{"formula": "monoclinic UY3S6", "sg": "P21/m", "xc": "r2SCAN", "atomic volume [Å³ per atom]": 23.6}